Simulation summary

Crystal & Case & Method & Remark & Result \\
\hline
H$_3$O⁺-assisted cleavage of the Si–N bond of Si(NHSiH$_3$)$_2$F-NHSiH$_3$ (a Si3N4 model cluster) by HF in water & microsolvated by 3 additional H2O, c(preassociated etchant) = 1 mol/L, competing associative path, not the lowest path found & ωB97M-V/C-PCM//B3LYP-D4 & this method missed its lab check; the vibrations don't confirm a saddle; ωB97M-V's Si-N barriers are far below those from measured etch rates & Gibbs energy barrier at 25 °C (largest rise from the reactants or any minimum reached first) 46.2 kJ/mol \\
aqueous cleavage of the Si-N bond of SiCl(OH)2-NHSiH3 (a cluster model of nitride with leftover Cl) by HF2⁻ with NH4⁺ & 3 more waters included explicitly, 1 mol dm⁻³ etchant with its components already associated, proceeds associatively & PBE0-D3(BJ)/SMD//B3LYP-D4 & this method missed its lab check; ωB97M-V's Si-N barriers are far below those from measured etch rates & Gibbs energy barrier at 25 °C (largest rise from the reactants or any minimum reached first) 44.0 kJ/mol; log10 of the Eyring rate per bond in s⁻¹ (25 °C, 1 mol/L of preassociated etchant) 5.1 \\
aqueous cleavage of the Si-N bond of Si(OPO(OH)2)(OH)2-NHSiH3 (a cluster model of nitride in phosphoric acid) by H2PO4⁻ & 3 additional explicit water molecules, 1 M etchant, associative mechanism & LC-ωPBE-D3(BJ)/SMD//B3LYP-D4 & this method missed its lab check; ωB97M-V's Si-N barriers are far below those from measured etch rates & Gibbs energy barrier at 25 °C (largest rise from the reactants or any minimum reached first) 35.7 kJ/mol; log10 of the Eyring rate per bond in s⁻¹ (25 °C, 1 mol/L of etchant) 6.5 \\
F⁻-induced Si–C bond rupture in SiF$_3$-CH$_2$CH$_2$SiH$_3$ (a molecular model of SiC or SiCO) in aqueous media & explicit solvation by 3 further H2O, 1 mol dm⁻³ etchant, associative mechanism as an alternative to the lowest route found & r2SCAN-D4/SMD//B3LYP-D4 & this method missed its lab check & Gibbs energy barrier at 25 °C (largest rise from the reactants or any minimum reached first) 118.7 kJ/mol \\
aqueous cleavage of the Si-O bond of the silicon oxynitride cluster model Si(NH$_2$)(OH)$_2$-OSiH$_3$ by HF$_2$⁻ with NH$_4$⁺ & microsolvated by 3 additional H2O, c(preassociated etchant) = 1 mol/L, competing associative path, not the lowest path found & LC-ωPBE-D3(BJ)/SMD//B3LYP-D4 & this method missed its lab check; the vibrations don't confirm a saddle & Gibbs energy barrier at 25 °C (largest rise from the reactants or any minimum reached first) 68.4 kJ/mol \\
aq. HO$_2$⁻ oxidation of Ga(OH)$_2$(H$_2$O)-PH$_2$ (Ga-P bond, cluster model for GaP) & stepwise oxidation mechanism, 3 additional explicit waters, etchant concentration 1 mol/L & r2SCAN-D4/SMD//B3LYP-D4 & this method missed its lab check; the metal has fewer neighbors than in many solids, so may react far more easily than its film; the metal may hold too few waters; ωB97M-V's barriers on metals are below measured ones & Gibbs energy barrier at 25 °C (largest rise from the reactants or any minimum reached first) 63.9 kJ/mol; log10 of the Eyring rate per bond in s⁻¹ (25 °C, 1 mol/L of etchant) 1.6 \\
the aqueous oxidation of the Si-Si bond of SiHF-Si on an edge of a ten-atom cage cut from silicon and capped with H, as on a (100) face (a cluster model of silicon) by H2O2 with HF & 3 further explicit waters, etchant at 1 mol/L, its parts already together, an alternative to the lowest path found, one-step oxidation & LC-ωPBE-D3(BJ)/SMD//B3LYP-D4 & this method missed its lab check & Gibbs energy barrier at 25 °C (largest rise from the reactants or any minimum reached first) 106.7 kJ/mol \\
OH⁻-induced splitting of Cd(OH)(H$_2$O)$_2$-TeH (CdTe model cluster) at its Cd–Te bond under aqueous conditions & explicit solvation by 3 extra waters, 1 molar etchant, hydrolytic mechanism & r2SCAN-D4/SMD//B3LYP-D4 & this method missed its lab check; the metal has fewer neighbors than in many solids, so may react far more easily than its film; the metal may hold too few waters; ωB97M-V's barriers on metals are below measured ones & Gibbs energy barrier at 25 °C (largest rise from the reactants or any minimum reached first) 60.3 kJ/mol; log10 of the Eyring rate per bond in s⁻¹ (25 °C, 1 mol/L of etchant) 2.2 \\
aqueous oxidation of the Si-H bond of SiF3-H by peracetic acid with HF & 3 additional explicit water molecules, 1 M preassociated etchant, stepwise oxidation & ωB97M-V/SMD//B3LYP-D4 & this method missed its lab check & Gibbs energy barrier at 25 °C (largest rise from the reactants or any minimum reached first, even off the path) 74.8 kJ/mol; log10 of the Eyring rate per bond in s⁻¹ (25 °C, 1 mol/L of preassociated etchant) -0.3 \\
aqueous cleavage of the Si-O bond of Si(OH)3-OC(O)CH3 (a cluster model of deposited SiO2) by acid hydrolysis with H3O⁺ & 3 additional explicit water molecules, 1 M etchant, associative mechanism & r2SCAN-D4/SMD//B3LYP-D4 & this method missed its lab check; probably too high, as the hydronium must stay beside the bond & Gibbs energy barrier at 25 °C (largest rise from the reactants or any minimum reached first) 56.2 kJ/mol; log10 of the Eyring rate per bond in s⁻¹ (25 °C, 1 mol/L of etchant) 2.9 \\
the aqueous cleavage of the Si-Ge bond of Si(OH)3-Ge(SiH3)3 (a cluster model of SiGe) by HF2⁻ & 3 further explicit waters, etchant at 1 mol/L, associative path & r2SCAN-D4/SMD//B3LYP-D4 & this method missed its lab check; ωB97M-V's barriers for Ge and SiGe are far above those from measured etch rates & Gibbs energy barrier at 25 °C (largest rise from the reactants or any minimum reached first) 38.5 kJ/mol; log10 of the Eyring rate per bond in s⁻¹ (25 °C, 1 mol/L of etchant) 6.1 \\
aqueous Hf–N bond cleavage by H2O in HfF$_3$-NHHf(OH)$_3$ (oxidized Hf nitride surface cluster) & microsolvated by 3 additional waters, hydrolysis in pure water & ωB97M-V/C-PCM//B3LYP-D4 & this method missed its lab check; the metal has fewer neighbors than in many solids, so may react far more easily than its film; the metal may hold too few waters; ωB97M-V's barriers on metals are below measured ones; forms with a further bridge, which can be much lower, were left out & Gibbs energy barrier at 25 °C (largest rise from the reactants or any minimum reached first) 72.5 kJ/mol; log10 of the Eyring rate per bond in s⁻¹ (25 °C, in pure water) 0.1 \\
wet-chemical Si-Ge bond oxidation in SiGe (SiH(GeH$_3$)$_2$-GeH$_3$ cluster) by aqueous H$_2$O$_2$ containing HCl & extra explicit H2O: 3, etchant: 1 M and preassociated, oxidation: single-step & ωB97M-V/C-PCM//B3LYP-D4 & this method missed its lab check; ωB97M-V's barriers for Ge and SiGe are far above those from measured etch rates & Gibbs energy barrier at 25 °C (largest rise from the reactants or any minimum reached first) 151.2 kJ/mol; log10 of the Eyring rate per bond in s⁻¹ (25 °C, 1 mol/L of preassociated etchant) -13.7 \\
the aqueous oxidation of the Si-H bond of Si(SiH3)2(OH)-H (a cluster model of silicon) by peracetic acid with HF & 3 further explicit waters, etchant at 1 mol/L, its parts already together, multistep oxidation & r2SCAN-D4/SMD//B3LYP-D4 & this method missed its lab check & Gibbs energy barrier at 25 °C (largest rise from the reactants or any minimum reached first) 58.2 kJ/mol; log10 of the Eyring rate per bond in s⁻¹ (25 °C, 1 mol/L of preassociated etchant) 2.6 \\
the aqueous cleavage of the Si-N bond of SiF3-NHSi(CH3)3 (a cluster model of SiCN) by HF2⁻ & 3 further explicit waters, etchant at 1 mol/L, an alternative to the lowest path found, associative path & ωB97M-V/SMD//B3LYP-D4 & this method missed its lab check; rough, as a constrained structure stands in for a saddle; ωB97M-V's Si-N barriers are far below those from measured etch rates & Gibbs energy barrier at 25 °C (largest rise from the reactants or any minimum reached first) 35.7 kJ/mol \\
acidic Al–Sb hydrolysis (cluster: AlCl2(H2O)-SbH2, model for: AlSb, etchant: aq. H3O⁺) & 3 additional explicit solvent waters, etchant standard state 1 mol/L, alternative (non-minimum) pathway, hydrolytic & LC-ωPBE-D3(BJ)/SMD//B3LYP-D4 & this method missed its lab check; the metal has fewer neighbors than in many solids, so may react far more easily than its film; the metal may hold too few waters; ωB97M-V's barriers on metals are below measured ones & Gibbs energy barrier at 25 °C (largest rise from the reactants or any minimum reached first) 40.4 kJ/mol \\
Si–N bond cleavage by HF$_2$⁻ at Si(NH$_2$)$_2$-NH in the Si(NH$_2$)$_2$NH(SiH$_2$NH)$_3$ ring (silicon nitride cluster model) in aqueous solution & 3 additional explicit water molecules, 1 M etchant, associative mechanism & PBE0-D3(BJ)/SMD//B3LYP-D4 & this method missed its lab check; probably overstates the barrier, as another protonated group would leave first; ωB97M-V's Si-N barriers are far below those from measured etch rates & Gibbs energy barrier at 25 °C (largest rise from the reactants or any minimum reached first) 55.4 kJ/mol; log10 of the Eyring rate per bond in s⁻¹ (25 °C, 1 mol/L of etchant) 3.1 \\
cleavage of the Si–N bond in the cluster model Si(SiH$_3$)$_3$–NHSiH$_3$ of silicon-rich nitride by H$_3$PO$_4$ in water & microsolvated by 3 additional H2O, c(etchant) = 1 mol/L, direct path without an adduct & ωB97M-V/C-PCM//B3LYP-D4 & this method missed its lab check; rough, as its top isn't a saddle; ωB97M-V's Si-N barriers are far below those from measured etch rates & Gibbs energy barrier at 25 °C (largest rise from the reactants or any minimum reached first) 74.4 kJ/mol; log10 of the Eyring rate per bond in s⁻¹ (25 °C, 1 mol/L of etchant) -0.2 \\
the aqueous cleavage of the Mo-O bond of MoO2(OH)-OMoO2OH (a cluster model of MoO3) by HF2⁻ & 4 further explicit waters, etchant at 1 mol/L, an alternative to the lowest path found, a path on which the metal first binds the new group & r2SCAN-D4/SMD//B3LYP-D4 & this method missed its lab check; the metal has fewer neighbors than in many solids, so may react far more easily than its film; the metal may hold too few waters; ωB97M-V's barriers on metals are below measured ones; forms with a further bridge, which can be much lower, were left out & Gibbs energy barrier at 25 °C (largest rise from the reactants or any minimum reached first) 31.4 kJ/mol \\
Si-O bond breaking by HF(aq) in SiGe modeled as a SiH(GeH$_3$)$_2$-OH cluster & 3 additional explicit water molecules, 1 M etchant, associative mechanism & LC-ωPBE-D3(BJ)/SMD//B3LYP-D4 & this method missed its lab check & Gibbs energy barrier at 25 °C (largest rise from the reactants or any minimum reached first) 60.3 kJ/mol; log10 of the Eyring rate per bond in s⁻¹ (25 °C, 1 mol/L of etchant) 2.2 \\
OH⁻-induced splitting of In(OH)$_2$(H$_2$O)-PH$_2$ (InP model cluster) at its In–P bond under aqueous conditions & 1 further explicit water, etchant at 1 mol/L, a second alternative to the lowest path found, hydrolysis & PBE0-D3(BJ)/SMD//B3LYP-D4 & this method missed its lab check; the metal has fewer neighbors than in many solids, so may react far more easily than its film; the metal may hold too few waters; with so few waters the barrier may be far off; ωB97M-V's barriers on metals are below measured ones & Gibbs energy barrier at 25 °C (largest rise from the reactants or any minimum reached first) 118.2 kJ/mol \\
acid hydrolysis of the Si-C bond of SiF$_3$-C$_6$H$_5$ by H$_3$O⁺ in water (cluster model of an as-deposited or plasma-treated low-k film) & explicit solvation by 3 further H2O, 1 mol dm⁻³ etchant, associative mechanism as an alternative to the lowest route found & ωB97M-V/C-PCM//B3LYP-D4 & this method missed its lab check; probably too high, as the hydronium must stay beside the bond & Gibbs energy barrier at 25 °C (largest rise from the reactants or any minimum reached first) 166.0 kJ/mol \\
acidic Al–P hydrolysis (cluster: AlCl2(H2O)-PH2, model for: AlP, etchant: aq. H3O⁺) & extra explicit H2O: 3, etchant: 1 mol/L, reaction type: hydrolysis & PBE0-D3(BJ)/SMD//B3LYP-D4 & this method missed its lab check; the metal has fewer neighbors than in many solids, so may react far more easily than its film; the metal may hold too few waters; ωB97M-V's barriers on metals are below measured ones & Gibbs energy barrier at 25 °C (largest rise from the reactants or any minimum reached first) 27.1 kJ/mol; log10 of the Eyring rate per bond in s⁻¹ (25 °C, 1 mol/L of etchant) 8.0 \\
the aqueous cleavage of the Si-Ge bond of Si(GeH3)(OH)2-GeH3 (a cluster model of SiGe) by water & 3 further explicit waters, in pure water, associative path & ωB97M-V/SMD//B3LYP-D4 & this method missed its lab check; ωB97M-V's barriers for Ge and SiGe are far above those from measured etch rates & Gibbs energy barrier at 25 °C (largest rise from the reactants or any minimum reached first) 69.8 kJ/mol; log10 of the Eyring rate per bond in s⁻¹ (25 °C, in pure water) 0.6 \\
cleavage of the Si–N bond in the cluster model Si(SiH$_3$)$_3$–NHSiH$_3$ of silicon-rich nitride by HF in water & 3 additional explicit water molecules, 1 M etchant, associative mechanism & ωB97M-V/C-PCM//B3LYP-D4 & this method missed its lab check; ωB97M-V's Si-N barriers are far below those from measured etch rates & Gibbs energy barrier at 25 °C (largest rise from the reactants or any minimum reached first) 61.5 kJ/mol; log10 of the Eyring rate per bond in s⁻¹ (25 °C, 1 mol/L of etchant) 2.0 \\
HF attack in aqueous solution that breaks the Si–Si bond of the silicon model compound SiF$_3$-SiF$_3$ & explicit solvation by 3 further H2O, 1 mol dm⁻³ etchant, associative mechanism as an alternative to the lowest route found & ωB97M-V/C-PCM//B3LYP-D4 & this method missed its lab check; rough, as a constrained structure stands in for a saddle & Gibbs energy barrier at 25 °C (largest rise from the reactants or any minimum reached first) 76.2 kJ/mol \\
the aqueous cleavage of the Si-O bond of Si(OH)3-OB(OH)2 (a cluster model of borosilicate glass) by OH⁻ with N(CH3)4⁺ & 3 further explicit waters, etchant at 1 mol/L, its parts already together, associative path & r2SCAN-D4/SMD//B3LYP-D4 & this method missed its lab check & Gibbs energy barrier at 25 °C (largest rise from the reactants or any minimum reached first) 53.6 kJ/mol; log10 of the Eyring rate per bond in s⁻¹ (25 °C, 1 mol/L of preassociated etchant) 3.4 \\
the aqueous cleavage of the Ti-N bond of TiF3-NHTi(OH)3 (a cluster model of the oxidised surface of a nitride of Ti) by water & 3 further explicit waters, in pure water, hydrolysis & PBE0-D3(BJ)/SMD//B3LYP-D4 & this method missed its lab check; the metal has fewer neighbors than in many solids, so may react far more easily than its film; the metal may hold too few waters; ωB97M-V's barriers on metals are below measured ones; forms with a further bridge, which can be much lower, were left out & Gibbs energy barrier at 25 °C (largest rise from the reactants or any minimum reached first) 34.2 kJ/mol; log10 of the Eyring rate per bond in s⁻¹ (25 °C, in pure water) 6.8 \\
the aqueous oxidation of the Ge-H bond of GeH3-H by H2O2 with HF & 3 further explicit waters, etchant at 1 mol/L, its parts already together, one-step oxidation & LC-ωPBE-D3(BJ)/SMD//B3LYP-D4 & this method missed its lab check; B3LYP-D4 and ωB97M-V disagree, so the saddle may be misplaced; ωB97M-V's barriers for Ge and SiGe are far above those from measured etch rates & Gibbs energy barrier at 25 °C (largest rise from the reactants or any minimum reached first) 173.7 kJ/mol; log10 of the Eyring rate per bond in s⁻¹ (25 °C, 1 mol/L of preassociated etchant) -17.6 \\
the aqueous cleavage of the Si-O bond of SiH(SiH3)2-OH (a cluster model of silicon) by acid hydrolysis with H3O⁺ & 3 further explicit waters, etchant at 1 mol/L, associative path & ωB97M-V/SMD//B3LYP-D4 & this method missed its lab check; probably too high, as the hydronium must stay beside the bond & Gibbs energy barrier at 25 °C (largest rise from the reactants or any minimum reached first) 53.6 kJ/mol; log10 of the Eyring rate per bond in s⁻¹ (25 °C, 1 mol/L of etchant) 3.4; log10 of the second-order Eyring rate constant per bond in L mol⁻¹ s⁻¹ (25 °C, dilute limit) 3.4 \\
wet-chemical oxidation of the Ge-Ge bond in a GeH$_2$(OH)-GeH$_3$ cluster representing germanium by aqueous ClO⁻ & stepwise oxidation mechanism, 3 additional explicit waters, etchant concentration 1 mol/L & LC-ωPBE-D3(BJ)/SMD//B3LYP-D4 & this method missed its lab check; only the oxidant's O transfer was searched, and its Cl transfer may be much faster; ωB97M-V's barriers for Ge and SiGe are far above those from measured etch rates & Gibbs energy barrier at 25 °C (largest rise from the reactants or any minimum reached first) 123.3 kJ/mol; log10 of the Eyring rate per bond in s⁻¹ (25 °C, 1 mol/L of etchant) -8.8 \\
aq. HO$_2$⁻ oxidation of Si(OH)$_3$-Ge(SiH$_3$)$_3$ (Si-Ge bond, cluster model for SiGe) & stepwise oxidation mechanism, 3 additional explicit waters, etchant concentration 1 mol/L & ωB97M-V/C-PCM//B3LYP-D4 & this method missed its lab check; another path, with a much lower barrier, may be taken instead; ωB97M-V's barriers for Ge and SiGe are far above those from measured etch rates & Gibbs energy barrier at 25 °C (largest rise from the reactants or any minimum reached first) 52.4 kJ/mol; log10 of the Eyring rate per bond in s⁻¹ (25 °C, 1 mol/L of etchant) 3.6 \\